Computed values

Q: What does LAK on r2SCAN geometries give for an O atom (bonded to 3 In and 1 Ga at 2.06 to 2.35 Å) in InGaZnO₄ quenched into the amorphous state at 3 K ps⁻¹ (defect-free, melt-quenched sample 7) (remark: such values missed their lab check; a learned potential made the glass)?
A: The ¹⁷O QCC (C_Q) is 2.77 MHz.